Simulation summary

r²SCAN+rVV10 predicts that GdYS3 in Cmcm has a volume of 22.9 Å³/atom.

DFT (r2SCAN) gives YCrOSe2 in C2/m a volume of 17.6 Å³/atom.